Calculated properties

When ZrIr2Si2 in P4/nmm, no. 129 is calculated with r2SCAN, the elastic constant (C11) is 299 GPa, the elastic constant (C12) is 161 GPa, the elastic constant (C13) is 198 GPa, the elastic constant (C33) is 302 GPa, the elastic constant (C44) is 63.5 GPa and the elastic constant (C66) is 93.9 GPa.
We ran r2SCAN+rVV10 on Zn2Sn2Sb3As in C2, no. 5 and found that its elastic constant (C11) is 90.8 GPa, its elastic constant (C12) is 39.9 GPa, its elastic constant (C13) is 28.8 GPa, its elastic constant (C22) is 78.5 GPa, its elastic constant (C23) is 41.0 GPa and its elastic constant (C33) is 89.7 GPa.
We ran r2SCAN on Y3RhPd2In2Sn in Amm2, no. 38 and found that its elastic constant (C11) is 118 GPa, its elastic constant (C12) is 83.8 GPa, its elastic constant (C13) is 83.1 GPa, its elastic constant (C22) is 153 GPa, its elastic constant (C23) is 79.9 GPa and its elastic constant (C33) is 146 GPa.
When BaSr2Au2 in P21/m, no. 11 is calculated with r2SCAN, the elastic constant (C11) is 43.3 GPa, the elastic constant (C12) is 24.4 GPa, the elastic constant (C13) is 16.5 GPa, the elastic constant (C22) is 44.0 GPa, the elastic constant (C23) is 22.9 GPa and the elastic constant (C33) is 42.6 GPa.